First-principles data

Within r2SCAN meta-GGA, amorphous Ag18Ge17Sb17Se48 (remark: a learned potential made the glass) is found to have a low-frequency dielectric constant of 21.325.
Within r2SCAN with HSE06's shift, amorphous Hf-La-O (cation ratio Hf:La = 53:47) (remark: a learned potential made the glass) is found to have a calculated Tauc bandgap Eg of 5.413 eV and a refractive index at 633 nm of 2.049.